formula & space group & system & theory & vacuum work function [eV] & observed \\
\hline
HNi & - & thin (001)-oriented layer, t ≈ 9 Å, outermost Ni atoms replaced with V & DFT (LDA) & 4.51 & - \\
CsCl-type GaIr & No. 221 & (110) surface, 6.5 Å thick layer & DFT-r2SCAN & 5.08 & - \\
AuInSn & No. 156 & (11$\bar{2}$0) surface, 3.7 Å thick layer & DFT-PBE & 4.22 & - \\
BCo$_{2}$ & No. 140 & (101) surface, 6.4 Å thick layer & DFT (LDA) & 5.10 & - \\
Si$_{2}$W & - & thin (001)-oriented layer, t ≈ 12 Å, outermost Si atoms replaced with Ge & DFT-PBEsol & 4.50 & - \\
ordered W$_{0.5}$Mo$_{0.5}$Si$_{2}$ & No. 65 & (100) surface, 9.1 Å thick layer & DFT-PBE & 4.29 & - \\
alpha-ZrSi & Pnma & (100) surface, 14.0 Å film & DFT-PBEsol & 2.30 & - \\
Ag$_{2}$Ga$_{2}$SrZr & No. 44 & (100) surface, 4.3 Å thick layer & DFT-r2SCAN & 3.30 & - \\
Sr2N & R-3m & (11-20) surface, 5.8 Å film & DFT-PBE & 2.31 & - \\
ordered Sc$_{0.5}$In$_{0.5}$N & No. 123 & (110) surface, 6.8 Å thick layer & DFT-PBE & 3.88 & - \\
O$_{4}$RuW & No. 65 & (100) surface, 10.1 Å thick layer & RPBE & 5.36 & - \\
alpha-MoSi$_{2}$ & - & (110) surface, 11.3 Å thick layer & DFT-r2SCAN & 4.11 & MoSi2 (I4/mmm): work function 4.5 eV (approximate mid-value of reported values) \\